Ruddlesden-Popper Sr4Ti3O10 with 2 Sn for Ti in 2 formula units, lowest arrangement found, stress-free, space group P21/c | PBEsol (remark: not checked against measurements; the Ruddlesden-Popper cell can't hold tilts that may lower it; functionals give different space groups) | lowest non-acoustic phonon frequency at the gamma point (34-atom cell, LO-TO splitting omitted): 44 cm-1 | highest optical phonon frequency at q = 0 (34-atom cell, no non-analytical correction): 782 cm-1
perovskite BaTiO3:Na,Nb (2 Na_Ba + 2 Nb_Ti per 8 f.u.), stress-free monoclinic Cm structure, one SQS configuration | PBEsol (remark: not checked against measurements) | lowest non-acoustic phonon frequency at the gamma point (40-atom cell, LO-TO splitting omitted): 87 cm-1 | highest optical phonon frequency at q = 0 (40-atom cell, no non-analytical correction): 838 cm-1
(110) SrTiO3/SrHfO3 perovskite SL, 1/3 cation-layer sequence, zero stress, sp. gr. P21 | PBEsol (remark: not checked against measurements) | lowest non-acoustic phonon frequency at the gamma point (80-atom cell, LO-TO splitting omitted): 68 cm-1 | highest optical phonon frequency at q = 0 (80-atom cell, no non-analytical correction): 818 cm-1
perovskite SrTiO3 with 4 Ba for Sr in 8 formula units, one quasi-random cell, (111) film at -2% biaxial strain, space group Cc | PBEsol (remark: not checked against measurements; for one orientation of the dopants) | lowest non-acoustic phonon frequency at the gamma point (40-atom cell, LO-TO splitting omitted): 92 cm-1 | highest optical phonon frequency at q = 0 (40-atom cell, no non-analytical correction): 825 cm-1
perovskite BaTiO3:Y,Al (2 Y_Ba + 2 Al_Ti per 8 f.u.), stress-free monoclinic Cm structure, one SQS configuration | PBEsol (remark: not checked against measurements; its symmetry isn't settled; a negative frequency is imaginary) | lowest non-acoustic phonon frequency at the gamma point (40-atom cell, LO-TO splitting omitted): -21 cm-1 | highest optical phonon frequency at q = 0 (40-atom cell, no non-analytical correction): 803 cm-1
perovskite BaTiO3 with 6 La for Ba and 6 Al for Ti in 8 formula units, one quasi-random cell, stress-free, space group Ama2 | PBEsol (remark: not checked against measurements) | lowest non-acoustic phonon frequency at the gamma point (40-atom cell, LO-TO splitting omitted): 45 cm-1 | highest optical phonon frequency at q = 0 (40-atom cell, no non-analytical correction): 793 cm-1
perovskite SrTiO3:Ca,Hf (1 Ca_Sr + 1 Hf_Ti per 8 f.u.), stress-free P1 structure, one SQS configuration | PBEsol (remark: not checked against measurements) | lowest non-acoustic phonon frequency at the gamma point (40-atom cell, LO-TO splitting omitted): 48 cm-1 | highest optical phonon frequency at q = 0 (40-atom cell, no non-analytical correction): 830 cm-1
LaLuO3 in its perovskite form, (110) epitaxial film at a biaxial misfit strain of 0%, P-1 phase | PBEsol (remark: not checked against measurements) | lowest non-acoustic phonon frequency at the gamma point (20-atom cell, LO-TO splitting omitted): 76 cm-1 | highest optical phonon frequency at q = 0 (20-atom cell, no non-analytical correction): 640 cm-1
Ruddlesden-Popper Sr5Ti4O13 supercell (2 f.u.) in which Pb replaces 1 of the Sr atoms, fully relaxed, space group P1 | PBEsol (remark: not checked against measurements) | lowest non-acoustic phonon frequency at the gamma point (44-atom cell, LO-TO splitting omitted): 36 cm-1 | highest optical phonon frequency at q = 0 (44-atom cell, no non-analytical correction): 816 cm-1